Calculated properties

With PBEsol, we obtain for the (100) surface of Sr2CaZn9 (C2/m) (4.5 Å film) a work function of 3.1 eV.

Calculations on the (010) surface of Y4RhNi (C2/c) (13.1 Å film) with PBEsol yield a work function of 3.0 eV.

With r2SCAN, we obtain for the AgAu4(110) surface (C2/m) (10.3 Å film) a work function of 4.8 eV.

Calculations on a film with its surfaces parallel to the (10-10) planes of Al2In3Ti3 (about 13 Å thick (on the ordered crystal's own axes), with Ga for the outermost Al) with HSE06 yield a work function of 3.9 eV.

With LDA, we obtain for the Ag3Sc2(110) surface (I4/mmm) (9.8 Å film) a work function of 4.2 eV.

Calculations on the MoW3V3(010) surface (P-1) (12.6 Å film) with r2SCAN+SOC yield a work function of 4.1 eV.

With PBEsol, we obtain for the Al3Ni2Pd(110) surface (P4/mmm) (8.2 Å film) a work function of 4.8 eV.

Calculations on the (101) surface of ZrCr2Al4 (I4/mmm) (3.9 Å film) with r2SCAN yield a work function of 4.4 eV.

With HSE06, we obtain for the Cu2YbLiP2(10-10) surface (P-3m1) (3.4 Å film) a work function of 4.5 eV.

Calculations on the (100) surface of Au2Zn2In (P4/mbm) (7.8 Å film) with r2SCAN yield a work function of 4.4 eV.

Calculations on a neutral Pb-on-Se antisite defect (next to 3 Pb) in a sheet of SnPbSe2 (36-atom cell) with LDA (remark: doubtful) yield a work function of 5.3 eV.

With HSE06, we obtain for the Ga2ZnPdSc4(11-20) surface (R-3m) (11.7 Å film) a work function of 3.8 eV.

With r2SCAN+rVV10, we obtain for the Ni3Pd2Co3(11-20) surface (R3m) (6.4 Å film) a work function of 4.5 eV.

With r2SCAN, we obtain for the AlGaAsSb(010) surface (Cm) (5.3 Å film) a work function of 4.4 eV.

With PBEsol, we obtain for the AlFe2Ti3(101) surface (P4/mmm) (8.3 Å film) a work function of 3.9 eV.

Calculations on the GaZn2Au(110) surface (P4/mmm) (9.8 Å film) with r2SCAN yield a work function of 4.3 eV.

With HSE06, we obtain for the YCaS2(110) surface (P4/mmm) (11.0 Å film) (remark: doubtful) a work function of 1.9 eV.

Calculations on a Sb substitutional on As (site 1 of 2) in a sheet of As3Se4 (1 in 12) with HSE06 yield a work function of 4.4 eV.

Calculations on a film with its surfaces parallel to the (001) planes of InY5Te4 (about 9 Å thick (on the ordered crystal's own axes), with Al for the outermost In) with BEEF-vdW yield a work function of 3.4 eV.

Calculations on the Zn2Au2Ni(001) surface (C2/m) (10.6 Å film) with LDA yield a work function of 4.6 eV.

With PBEsol, we obtain for the AuWTa(100) surface (P4/nmm) (8.2 Å film) a work function of 4.4 eV.

With r2SCAN, we obtain for the Zn3Au2Nb(101) surface (P4/mmm) (8.3 Å film) a work function of 4.7 eV.

With HSE06, we obtain for the SnPdSe2(11-20) surface (R-3m) (5.9 Å film) a work function of 4.7 eV.

Calculations on the NiZrSi(100) surface (Imm2) (7.8 Å film) with MS1 yield a work function of 4.2 eV.